Q: What does r2SCAN give for apatite-type Pb₅(PO₄)₃F?
A: The distance to the next valence band is 0.00 eV.

Task: estimate the r²SCAN+rVV10 result for Cs₄CdCl₆ (R3̄c).
Answer: distance to the next valence band 0.00 eV